When a neutral Ag vacancy in YAgSnTe3 (P21/m) (24-atom cell) is calculated with SOGGA11, the calculated largest E<sub>g</sub> near the Fermi energy is 0.843 eV and the calculated gap between the highest occupied and lowest unoccupied levels is 0.000 eV.

We ran r2SCAN+rVV10 on rhombohedral indium nickel fluoride InNiF<sub>6</sub> (#148) and found that its calculated largest E<sub>g</sub> near the Fermi energy is 1.569 eV and its calculated gap between the highest occupied and lowest unoccupied levels is 0.856 eV.

When Hg on the Zn site in monoclinic magnesium cadmium zinc selenide MgCdZnSe<sub>3</sub> (#8) (1 in 6) is calculated with HLE17, the calculated largest E<sub>g</sub> near the Fermi energy is 2.110 eV and the calculated gap between the highest occupied and lowest unoccupied levels is 2.110 eV.

When tetragonal ordered Rb<sub>2</sub>S<sub>0.5</sub>Se<sub>0.5</sub> (#123) is calculated with HSE06, the calculated largest E<sub>g</sub> near the Fermi energy is 2.802 eV and the calculated gap between the highest occupied and lowest unoccupied levels is 2.802 eV.

When Pd on the Ni site in orthorhombic magnesium nickel oxide Mg<sub>2</sub>NiO<sub>4</sub> (#74) (1 in 8) is calculated with HSE06, the calculated largest E<sub>g</sub> near the Fermi energy is 1.995 eV and the calculated gap between the highest occupied and lowest unoccupied levels is 1.995 eV.

When a neutral vacancy on the In sublattice (site 2 of 3) in monoclinic ordered Sc<sub>0.125</sub>In<sub>0.75</sub>Al<sub>0.125</sub>N (#12) (32-atom cell) is calculated with RS-DDH, the calculated largest E<sub>g</sub> near the Fermi energy is 0.455 eV, the calculated gap between the highest occupied and lowest unoccupied levels is 0.000 eV, the net magnetic moment of the simulation cell (spin only) is 3 μB and the largest atomic spin magnetic moment is 0.378 μB.

When Ag substituting for Al in ScAlO3 perovskite (Pnma) (1 in 8) is calculated with LAK, the calculated largest E<sub>g</sub> near the Fermi energy is 3.177 eV and the calculated gap between the highest occupied and lowest unoccupied levels is 0.999 eV.

When Pt on the Au site (site 2 of 2) in monoclinic cesium tetrafluoroaurate(III) (#12) (1 in 4) is calculated with HSE06 (remark: doubtful), the calculated largest E<sub>g</sub> near the Fermi energy is 2.098 eV.

We ran LDA on neutral interstitial He in monoclinic ordered GaTeBr<sub>0.5</sub>I<sub>0.5</sub> (#8) (36-atom cell) and found that its calculated largest E<sub>g</sub> near the Fermi energy is 0.825 eV and its calculated gap between the highest occupied and lowest unoccupied levels is 0.825 eV.

We ran HSE06 on Ga on the Mg site in tetragonal magnesium silver indium sulfide Mg<sub>2</sub>AgInS<sub>4</sub> (#121) (1 in 10) (remark: doubtful: the moment doesn't fit the electron count, so bands are partly filled on this k-mesh) and found that its calculated largest E<sub>g</sub> near the Fermi energy is 2.281 eV, its calculated gap between the highest occupied and lowest unoccupied levels is 0.000 eV, its net magnetic moment of the simulation cell (spin only) is 0.750 μB and its largest atomic spin magnetic moment is 0.178 μB.

We ran r2SCAN0 on W on the Nb site in orthorhombic lanthanum niobium oxide La<sub>3</sub>NbO<sub>7</sub> (#20) (1 in 4) and found that its calculated largest E<sub>g</sub> near the Fermi energy is 2.774 eV, its calculated gap between the highest occupied and lowest unoccupied levels is 2.623 eV, its net magnetic moment of the simulation cell (spin only) is 1 μB and its largest atomic spin magnetic moment is 0.528 μB. Experimentally, undoped La3NbO7 (phase not stated) has a band gap of 3.9 eV (powder).

When Ti substituting for Ag (6-fold site) in Ag4TeO4S (P213) (1 in 16) is calculated with HSE06 (remark: doubtful), the calculated largest E<sub>g</sub> near the Fermi energy is 1.349 eV and the calculated gap between the highest occupied and lowest unoccupied levels is 1.349 eV.

We ran r2SCAN+D3(BJ) on a neutral vacancy on the Hf sublattice in monoclinic CsRbAg<sub>2</sub>HfSe<sub>4</sub> (#3) (36-atom cell) and found that its calculated largest E<sub>g</sub> near the Fermi energy is 1.568 eV and its calculated gap between the highest occupied and lowest unoccupied levels is 0.154 eV.

We ran PBEsol on neutral In on the Al site in trigonal indium gallium aluminum nitride InGa<sub>3</sub>Al<sub>2</sub>N<sub>6</sub> (#157) (36-atom cell) and found that its calculated largest E<sub>g</sub> near the Fermi energy is 1.887 eV and its calculated gap between the highest occupied and lowest unoccupied levels is 1.887 eV.

When Ti on the P site in trigonal BaMnP<sub>2</sub>S<sub>8</sub> (#147) (1 in 6) is calculated with r2SCAN+rVV10, the calculated largest E<sub>g</sub> near the Fermi energy is 0.487 eV and the calculated gap between the highest occupied and lowest unoccupied levels is 0.000 eV.

We ran HSE06 on Ag on the Hg site in tetragonal copper mercury oxide Cu<sub>2</sub>HgO<sub>4</sub> (#88) (1 in 4) and found that its calculated largest E<sub>g</sub> near the Fermi energy is 0.886 eV, its calculated gap between the highest occupied and lowest unoccupied levels is 0.886 eV, its net magnetic moment of the simulation cell (spin only) is 1 μB and its largest atomic spin magnetic moment is 0.493 μB.